Computed values

the reaction CHCO* → CHC* + O* on Mo(321) | optB88-vdW//rev-vdW-DF2 (remark: not checked against measurements) | reaction energy (each species adsorbed separately): -1.66 eV